DFT results

planar-constrained hexagonal h-AlN with 25% of the cations replaced by Sc, clamped to the wurtzite phase's (0001) plane at -1% biaxial strain, one quasi-random Al36Sc12N48 cell
functional: DFT (r2SCAN)
remark: not checked against measurements
a-axis length: 3.191 Å
unit-cell parameter c: 4.533 Å

AlMe3 adsorbed on hydroxylated tetragonal SrTiO3(001), SrO-ended, with 3.3 OH that bridge two Sr and 3.3 lattice OH per nm², coverage 0.83 per nm², intact
functional: rev-vdW-DF2//r2SCAN+rVV10
remark: not checked against measurements; the real surface's reconstruction is left out; the surface is metastable, as it has a lower form; a bond of the surface opens
ΔE$_{ads}$ relative to ½ Al2(CH3)6(g): -1.77 eV

amorphous mixed oxide of indium, gallium and zinc in the atomic proportions 1:3:2, O atom (bonded to 2 In and 1 Ga; 2.83 Å from the defect) at interstitial H (charge -1; as a hydroxyl; nearest metals Zn at 2.4 Å, Zn at 2.5 Å, Zn at 2.8 Å, In at 2.9 Å and Ga at 2.9 Å)
functional: HSE06 on r2SCAN geometries
remark: such values missed their lab check; a learned potential made the glass; metals trap two of the electrons, and in HSE06 such forms are almost never as stable as charge +1
C_Q(¹⁷O): 4.72 MHz

amorphous GaZnO_x (Ga/Zn = 2/1), Zn atom (with a share of the trapped electrons; neighbours O at 1.94, 1.97 and 1.99 Å; nearest metal Ga at 2.49 Å; 2.74 Å from the defect) at interstitial H (charge -1; as a hydroxyl; nearest metals Ga at 2.5 Å, Ga at 2.5 Å, Zn at 2.6 Å, Zn at 2.7 Å and Ga at 3.1 Å)
functional: LAK on r2SCAN geometries
remark: such values missed their lab check; a learned potential made the glass; metals trap two of the electrons, and in HSE06 such forms are almost never as stable as charge +1; includes a lasting rearrangement of the glass
nuclear quadrupole coupling constant C_Q of ⁶⁷Zn: 11.8 MHz
asymmetry parameter η of the electric field gradient tensor: 0.42

the reaction Si3H8* + Br* → SiH3SiH2SiH2* + HBr* on Si-terminated ZrSi2(021) (axes c < a < b)
functional: harmonic transition-state theory on optB88-vdW//rev-vdW-DF2
remark: the same calculation in rev-vdW-DF2 missed its lab check on barriers
log₁₀(k_−1/s⁻¹), reverse step, per site with θ = 1 for each reacting adsorbate, T = 300 °C: 3.5

β-Si$_3$N$_4$(0001) surface terminated with 6.0 NH$_2$ and 6.0 NH per nm², band of the scissor of CH2 bonded to C and N (mixed with the antisymmetric deformation of CH3 bonded to N; 2 modes per cell) at the reacting site after the step N-H* + Hf(NEtMe)4 → N-Hf(NEtMe)3* + HNEtMe, 1.5 nm² cell
functional: r2SCAN+rVV10
remark: such values missed their lab check in r2SCAN+rVV10; the product may have lower forms
mean harmonic wavenumber weighted by IR intensity: 1457 cm^-1
harmonic frequency with H replaced by D: 1051 cm^-1

Cl on O's site in amorphous In-Ga-Zn oxide (In:Ga:Zn = 2:1:1), at an O site originally bonded to In at 2.02 Å, In at 2.06 Å, In at 2.12 Å
functional: DD-PBE0
remark: a learned potential made the glass; not checked against measurements; one site in one model
reaction energy ΔE for V_O (charge 0) + ½Cl$_2$ → filled site (charge +1) with E$_F$ at the conduction band minimum (negative if favourable): -0.36 eV
reaction energy ΔE for V_O (charge +2) + ½Cl$_2$ → filled site (charge +1) with E$_F$ at the conduction band minimum (negative if favourable): -1.59 eV

titanium (space group P6$_3$/mmc), diffusion of interstitial carbon, at the highest saddle for diffusion in three dimensions, C next to 6 Ti
functional: DFT (r2SCAN)
minimum C-Ti distance: 1.99 Å
shortest distance from C to any Ti site of the undistorted host lattice: 1.53 Å
site-to-site distance d for the C jump: 1.66 Å

t-ZrO$_2$:B (P42/nmc) with 12.5% B on the cation sublattice and 3.12% charge-compensating V_O on the O sublattice, stress-free, one quasi-random Zr28B4O62 cell
functional: r2SCAN+rVV10
remark: this method missed its lab check; the polar phase is strongly distorted; the tetragonal cell is distorted, and is tetragonal only on average
total energy difference with respect to the polar Pca2_1 polymorph: 50.9 meV per formula unit

tantalum disilicide (space group P6$_2$22), vacancy-mediated migration of platinum, on Si's site, paired with a vacancy of Si
functional: DFT (r2SCAN)
remark: not checked against measurements
solute–vacancy binding enthalpy at 0 K (positive when the pair is bound): 0.14 eV

(101) surface of α-cristobalite SiO$_2$ with 4.9 single Si-OH groups per nm², reaction OH* + BuSH → SBu* + H2O (BuSH = butanethiol), 1.63 nm² cell
functional: optB88-vdW//r2SCAN+rVV10
remark: not checked against measurements; the gaseous product is hardly bound there
ΔE$_{rxn}$ (separated reactants → adsorbed products): 0.33 eV

amorphous GaZnO_x (Ga/Zn = 1/1), Zn atom (with a share of the trapped electrons; neighbours O at 1.98, 1.98 and 2.29 Å; nearest metal Zn at 2.51 Å; 2.93 Å from the defect) at interstitial H (charge -1; as a hydroxyl; nearest metals Ga at 2.3 Å, Zn at 2.5 Å, Zn at 2.8 Å, Zn at 2.9 Å and Zn at 3.0 Å)
functional: LAK on r2SCAN geometries
remark: such values missed their lab check; a learned potential made the glass; metals trap two of the electrons, and in HSE06 such forms are almost never as stable as charge +1; includes a lasting rearrangement of the glass
nuclear quadrupole coupling constant C_Q of ⁶⁷Zn: 24.5 MHz
asymmetry parameter η of the electric field gradient tensor: 0.60